Simulation summary

Al6BP7 (No. 160), point defect v_Al^× (site 6 of 6), vs. pure elements, 56 atoms/cell | MACE-MPA-0+D3(BJ) (machine-learned potential) | defect formation energy 3.0 eV
Ag10In3SnSb2 (No. 6), point defect v_In^× (next to 10 Ag and 2 Sb), vs. pure elements, 32 atoms/cell | DFT-r2SCAN | defect formation energy 0.7 eV
Sc3Pd12Sn (No. 123), point defect v_Sc^× (site 2 of 2), vs. pure elements, 32 atoms/cell | DFT-PBEsol | defect formation energy 5.4 eV
TiIr2Co3Al2 (No. 115), point defect Al_Co^× (8-fold site), vs. pure elements, 32 atoms/cell | DFT-r2SCAN | defect formation energy -1.7 eV
ordered Mg0.5Zn0.5Se (No. 8), point defect O_i^×, vs. pure elements, 24 atoms/cell | optB86b-vdW (remark: doubtful: it includes the strain energy of another functional's geometry) | defect formation energy -1.2 eV
Hf4FeIr3 (No. 139), point defect v_Ir^× (8-fold site), vs. pure elements, 32 atoms/cell | r2SCAN+rVV10 (remark: doubtful: it includes the strain energy of another functional's geometry) | defect formation energy 3.1 eV
TiMo3Te8 (No. 187), point defect v_Mo^× (site 2 of 2), vs. pure elements, 36 atoms/cell | PET-OMAD-S (machine-learned potential) (remark: doubtful: it includes the strain energy of another functional's geometry) | defect formation energy 2.8 eV
MoMnCo2 (No. 123), point defect v_Mn^×, vs. pure elements, 32 atoms/cell | DFT-PBEsol | defect formation energy 2.4 eV
Pb2SnS2Te (No. 164), point defect Te_S^×, vs. pure elements, 24 atoms/cell | DFT (LDA) (remark: doubtful: it includes the strain energy of another functional's geometry) | defect formation energy 0.3 eV
HfNb2AlC2 (P63/mmc), neutral O interstitial, 48-atom cell, from the pure elements | N12 (remark: doubtful: it includes the strain energy of another functional's geometry) | defect formation energy -2.2 eV
Mg5GaSn (P4/mmm), neutral Ga-on-Sn antisite, 28-atom cell, from the pure elements | rMS-RPBEl (remark: doubtful: it includes the strain energy of another functional's geometry) | defect formation energy 0.2 eV
TiSn4S10 (No. 164), point defect Ti_i^×, vs. pure elements, 45 atoms/cell | PET-MAD-S 1.6+D3(BJ) (machine-learned potential) (remark: doubtful) | defect formation energy -1.8 eV
MgSn3O4, point defect v_Sn^× (site 1 of 2) in a sheet, vs. pure elements, 32 atoms/cell | DFT-HSE06 | defect formation energy 2.8 eV
ordered ZnS0.75Te0.25 (No. 160), point defect v_Zn^× (site 4 of 4), vs. pure elements, 32 atoms/cell | DFT-r2SCAN (remark: doubtful) | defect formation energy 3.3 eV
CsCuCdSe2 (No. 12), point defect v_Cu^×, vs. pure elements, 30 atoms/cell | DFT-PBEsol | defect formation energy 0.9 eV
MgO8Cl2 (No. 14), point defect v_O^× (site 1 of 4), vs. pure elements, 44 atoms/cell | DFT-HSE06 | defect formation energy 0.7 eV